adsorbed SiCl2 on a bare monoclinic HfO2 (-111) surface, coverage 0.76 per nm², intact; RPBE-D3//r2SCAN+rVV10 (remark: not checked against measurements; a bond of the surface opens); adsorption energy (negative if bound) -0.85 eV
atomic I adsorbed on Si-terminated PtSi(011) (axes b < a < c); RPBE//rev-vdW-DF2 (remark: the same calculation in rev-vdW-DF2 missed its lab check); adsorption energy (negative if bound) -2.31 eV; formation energy (against HI(g) and H2(g)) -1.28 eV